Calculated properties

Formula, System, Theory, Mean Born charge of lanthanum [e], Mean Born charge of zirconium [e], Mean Born charge of molybdenum [e], Mean Born charge of oxygen [e]
polar orthorhombic ZrO2 (space group Pca2_1) with 12.5% of the cations replaced by La and 6.25% by Mo, "cell and ions relaxed to zero stress, single Zr26La4Mo2O64 SQS cell", r2SCAN+rVV10, 4.38, 5.41, 6.13, -2.66